Calculated properties

hydroxylated MgO(111) surface with 13.1 bridging OH groups per nm², surface Mg atom (bonded to 5 O, and to F of the adsorbate; 1.1 Å below the adsorbate-free surface's top heavy atom; Mg-O 1.99 to 2.16 Å, Mg-adsorbate F 1.96 Å) beside reacted WF6 (split into F5OW (with O from the slab, with no bond to the surface) and F (on Mg)), surface concentration Γ = 1.09 nm⁻²
functional: r2SCAN ΔSCF on r2SCAN+rVV10 geometries
remark: its lab check passed, but had no case like this; other products may be lower
Mg 2p3/2 binding energy shift relative to the substrate peak: 0.40 eV
initial-state Mg 2p3/2 chemical shift referenced to the substrate signal: 0.23 eV
Mg 2p3/2 core-level shift from the substrate line (final-state part only): 0.17 eV

TiN(111) with a complete NH monolayer at the would-be N positions, Mg atom (in C5H5Mg; bonded to 5 C, and to 3 N of the surface) of the adsorbed product of the step N-H* + MgCp2 → N-Mg(C5H5)* + CpH, surface concentration Γ = 1.08 nm⁻²
functional: PBEsol ΔSCF on r2SCAN+rVV10 geometries
remark: not checked against measurements; an idealized termination; the product may have lower forms
core-level Mg 2p3/2 binding-energy shift (relative to Mg bonded to 10 C in gaseous MgCp2, after adding the adsorbate-free surface's work function): -3.76 eV

amorphous Al2O3 with 7.2 F per nm², Mg atom (bonded to 6 C, and to 2 F of the surface) of intact adsorbed MgCp2, coverage 0.90 per nm²
functional: PBEsol ΔSCF on r2SCAN+rVV10 geometries
remark: not checked against measurements; one small patch, and a learned potential made the glass; the surface is metastable, as it has a lower form; partly dissociated, with a bond stretched by over 18%; a bond of the surface opens
Mg 2p3/2 CLS relative to Mg with 10 C neighbors in gaseous Mg(C5H5)2: 0.79 eV